| Compound | Case | Theory | Remark | Monolayer thickness (from the uncoated surface's top atom to the molecules', not counting H) [Å] |
|---|---|---|---|---|
| clean Cu(111) | ordered monolayer of the thiol C2H6S (R-SH → RS* + ½ H2, R = ethyl), 5.21 molecules per nm², 2 per cell | rev-vdW-DF2 | this kind of calculation missed its lab check; without the metal adatoms that real thiolates bind | 4.1 |
| bare Mo(110) | ordered monolayer of the phosphonic acid C8H19O3P (R-PO(OH)2 → RPO3* + H2, R = octyl), 3.58 molecules per nm², 1 per cell | rev-vdW-DF2 | this kind of calculation missed its lab check | 9.6 |
| clean Ru(0001) | ordered monolayer of the phosphonic acid C4H11O3P (R-PO(OH)2 → RPO3H* + ½ H2, R = butyl), 3.97 molecules per nm², 1 per cell | rev-vdW-DF2 | this kind of calculation missed its lab check | 6.7 |
| clean Co(0001) | ordered monolayer of the thiol C12H23F3S (R-SH → RS* + ½ H2, R = 12,12,12-trifluorododecyl), 3.81 molecules per nm², 1 per cell | rev-vdW-DF2 | this kind of calculation missed its lab check | 13.7 |
| bare (0001) surface of α-Al2O3 | ordered monolayer of the thiol C6H6S (R-SH → RS* + H*, R = phenyl, H* on a surface anion), 3.41 molecules per nm², 2 per cell | rev-vdW-DF2 | this kind of calculation missed its lab check | 4.9 |
| bare m-HfO2(001) surface | ordered monolayer of the phosphonic acid C6H7O3P (R-PO(OH)2 → RPO3H* + H*, R = phenyl, H* on a surface anion), 2.53 molecules per nm², 2 per cell | rev-vdW-DF2 | this kind of calculation missed its lab check; protons moved, so the layer isn't quite the equation's product; includes a rearrangement of the surface | 5.3 |
| bare Ta(110) | ordered monolayer of the thiol C8H18S (R-SH → RS* + ½ H2, R = octyl), 5.21 molecules per nm², 2 per cell | rev-vdW-DF2 | this kind of calculation missed its lab check | 11.0 |
| clean W(110) | ordered monolayer of the alcohol C4H10O (R-OH → RO* + ½ H2, R = butyl), 3.54 molecules per nm², 1 per cell | rev-vdW-DF2 | this kind of calculation missed its lab check | 4.6 |